DFT results

Calculations on a (001) thin film of Lu2ZrO5 (ca. 11 Å thick, in the ordered crystal's own setting, outermost Lu sites occupied by La) with HSE12s+SOC yield a theoretical smallest valence-to-conduction band gap at the same k-point of 3.275 eV. Calculations on a neutral argon interstitial in Ba4LaSn3O12 in Im-3m (40-atom cell, chemical potentials of the pure elements) with DFT (r2SCAN) (remark: doubtful: it includes the strain energy of another functional's geometry) yield a ΔEf of 5.3 eV. Calculations on RbTl3Ta2S2Br10 in Pmm2 with PET-MAD-S 1.6 (machine-learned potential) yield an average volume per atom of 31 Å^3/atom. Calculations on neutral phosphorus on the gallium site (site 1 of 5) in Ga5AlP3Sb3 in Pmm2 (24-atom supercell) with DFT (r2SCAN) yield an avg. 1NN radial relaxation around the defect (+ outward, − inward) of 0.060 Å and a maximum host-atom displacement of 0.079 Å. Calculations on a neutral selenium vacancy (site 6 of 6) in a sheet of Hf3ZrS2Se6 (36-atom cell, chemical potentials of the pure elements) with SCAN+rVV10 (remark: doubtful: it includes the strain energy of another functional's geometry) yield a ΔEf of 3.4 eV. With hybrid DFT (HSE06), we obtain for the (11-20) surface of CsSnBi in P63mc (9.2 Å film) a theoretical smallest valence-to-conduction band gap at the same k-point of 0.838 eV. With DFT (r2SCAN), we obtain for the YbIn3 (111) surface in Pm-3m (film thickness 13.2 Å) (remark: doubtful) a z_max − z_min of the slab's atomic positions of 10.90 Å. With PET-OMat-S (machine-learned potential), we obtain for the Ag2SnSTe2 (100) surface in Cmc2_1 (film thickness 19.9 Å) a surface formation energy of 0.1 J/m2.